Calculated properties

[DFT (PBEsol)] TiHf₂NbO₈ (titanium hafnium niobium oxide) [#3], -1.5% uniaxial strain along [010] (remark: doubtful: the average over energy may be far from the value at the Fermi level itself, and can even change the other way): density of states within about 0.4 eV of the Fermi level = 0.331 states/eV per atom, spin polarisation near the Fermi level = 51.62 %
[DFT (PBE)] GeO₆SiZr [#3]: volume = 18.7 Å³/atom